FeSi-type RuSi (P213), interstitial C / DD-RSH-CAM / distance from the C atom to its nearest neighbour, Si (charge +2): 1.98 Å / distance from the C atom to its nearest neighbour, Si (charge 0): 1.78 Å
diamond cubic Si (Fd-3m), interstitial C / DD-RSH-CAM / distance from the C atom to its nearest neighbour, Si (charge +1): 1.77 Å / distance from the C atom to its nearest neighbour, Si (charge 0): 1.74 Å / distance from the C atom to its nearest neighbour, Si (charge -1): 1.77 Å
tetragonal GeSi₃ (P4̄m2), carbon interstitial defect (Cᵢ), atomically ordered alloy / DFT-HSE06 / distance from the C atom to its nearest neighbour, Si (charge +1): 1.78 Å / distance from the C atom to its nearest neighbour, Si (charge 0): 1.74 Å / distance from the C atom to its nearest neighbour, Si (charge -1): 1.77 Å